Calculated properties

formula  symmetry  case  method  result
Li6Sb4S9  C2/m  ion: Li, by: vacancy  the learned potential PET-MAD (on structures that it relaxed and DFT didn't)  vacancy-mediated Li migration barrier (MLIP) 0.33 eV
Li2UO4  Pbam  ion: Li, by: vacancy  the learned potential PET-OMat (on structures that it relaxed and DFT didn't)  vacancy-mediated Li migration barrier (MLIP) 0.17 eV; MLIP migration energy for three-dimensional vacancy-mediated Li diffusion 0.65 eV
Li3FeSiO5  C2  ion: Li, by: vacancy  the learned potential PET-OMat (on structures that it relaxed and DFT didn't)  vacancy-mediated Li migration barrier (MLIP) 0.74 eV; MLIP migration energy for three-dimensional vacancy-mediated Li diffusion 0.87 eV
LiRhSn4  I4/mcm  ion: Li, by: vacancy  the learned potential PET-MAD (on structures that it relaxed and DFT didn't)  vacancy-mediated Li migration barrier (MLIP) 1.13 eV